DFT results

hybrid DFT (HSE06) gives strontium iodide in P4₂/mnm, no. 136 a net magnetization of 0.0 μ_B/atom.
In experiments on CuInS2 (I-42d), the density is 4.75 g/cm³ (chalcopyrite). DFT (r2SCAN) gives chalcopyrite copper indium sulfide in I4̄2d, no. 122 a theoretical density of 4.75 g cm⁻³, an E_compound − E_competing phases of -42 meV atom⁻¹ and a cohesive energy of 3.69 eV per atom.
DFT (r2SCAN) predicts that La3Ga5O12 in Ia-3d has a four-phonon scattering rate of heat-carrying phonons normalized to their total rate at 300 K (Boltzmann equation, r2SCAN functional) of 3.2 %.
r2SCAN+rVV10 predicts that the Ge1 Mg1 Se4 Tl2(0 0 1) surface in C2/c, no. 15 has an ionization energy of 5.7 eV.